Simulation summary

Formula & Space group & Case & Theory & Binding energy of the lowest zero-momentum exciton [eV] & EX (lowest bright state) [eV] & Index of refraction n at a wavelength of 589 nm accounting for electron-hole attraction \\
\hline
ZnTiO3 & P-1 & ε_biax = +1% in the (001) plane & HSE06+BSE & 1.231 & 4.139 & 2.057 \\